Calculated properties

Sc4Rh2CuZn (R-3m) was studied in r2SCAN, where its L* equals 67, its a* equals 4, its CIELAB b* equals 3 and its C*ab equals 5.
Li2AgVCl6 (R3) was studied in HSE06, where its theoretical electronic band gap equals 2.64 eV.